Simulation summary

r2SCAN+rVV10//rev-vdW-DF2 predicts that the reaction chd* → cyclo[CH2CHCHCHCHCH]* + H* on Rh(111) precovered with 1.9 (Cp) per nm² (1.57 nm² cell, chd: 1,3-cyclohexadiene) (remark: the same calculation in rev-vdW-DF2 missed its lab check on clean surfaces' barriers; any barrier to entering the layer is left out; the slab's lower magnetic state isn't used) has an ETS relative to the gas-phase reactant of -2.23 eV. r2SCAN+rVV10//rev-vdW-DF2 gives N2H4* dissociation to NH2NH* and H* on the Ir(111) surface with 1.9 preadsorbed EtCp ligands per nm² (simulation cell of 1.61 nm² in the surface plane) (remark: the same calculation in rev-vdW-DF2 missed its lab check on clean surfaces' barriers; any barrier to entering the layer is left out) an ETS relative to the gas-phase reactant of -0.74 eV. rev-vdW-DF2 predicts that Si3H8* → SiH3SiHSiH3* + H* over Si-terminated tetragonal WSi2(112) in the presence of 9.6 CO per nm² (simulation cell of 1.24 nm² in the surface plane) (remark: this method missed its lab check on clean surfaces' barriers; the layer has a lower arrangement that the search missed; the surface itself rearranges; counts from the reactant's rearranged layer; the top may be too high, as its layer is in a higher form than the reactant's; the search may have missed a lower arrangement of the layer; may include a further rebuilding of the surface; the layer is metastable; the top lies below the separated reactants or products) has an ETS relative to the gas-phase reactant of 0.95 eV and an ETS(covered) − ETS(clean), both relative to the gas phase of 1.19 eV. optB88-vdW//rev-vdW-DF2 predicts that the reaction HCOOH* → HCOO* + H* on Ru(10-15) precovered with 1.2 dmpd per nm² (1.69 nm² cell, dmpd: 2,4-dimethylpentadienyl) (remark: the same calculation in rev-vdW-DF2 missed its lab check on clean surfaces' barriers; any barrier to entering the layer is left out) has an ETS relative to the gas-phase reactant of -0.91 eV. RPBE//rev-vdW-DF2 predicts that the reaction CH3CH2I* → CH3CHI* + H* on Mo(110) precovered with 1.8 CH2CHCHCH2 per nm² (1.12 nm² cell) (remark: the layer has a lower arrangement that the search missed; any barrier to entering the layer is left out; only an estimate, as no saddle converged; a reactant or product has no intact minimum; further bonds break past the saddle) has an ETS relative to the gas-phase reactant of 0.24 eV. RPBE//rev-vdW-DF2 gives the reaction Al(CH3)2Cl* → Al(CH3)Cl* + CH3* on Al/Sc-terminated Al3Sc(111) precovered with 4.3 N(CH3)2 per nm² (1.16 nm² cell) (remark: the saddle has no imaginary mode on a rigid slab; the layer rearranges into a higher form than its reference, and a lower one may exist) an ETS relative to the gas-phase reactant of 3.13 eV and an ETS(covered) − ETS(clean), both relative to the gas phase of 3.15 eV. RPBE//rev-vdW-DF2 gives the reaction NiCp2* → Ni(Cp)* + (Cp)* on Ni/Si-terminated NiSi(111) precovered with 5.2 CH3 per nm² (simulation cell of 1.54 nm² in the surface plane) (remark: a lower path, on which other bonds change too, may exist; DFT didn't follow the whole path; the saddle is mainly another motion than the bond's breaking) an ETS relative to the gas-phase reactant of 3.88 eV. RPBE//rev-vdW-DF2 gives the reaction MoH2Cp2* → MoH2(cyclo[CCHCHCHCH])(Cp)* + H* on Si-terminated tetragonal MoSi2(112) precovered with 4.8 CH3 per nm² (simulation cell of 1.65 nm² in the surface plane) an ETS relative to the gas-phase reactant of 3.61 eV.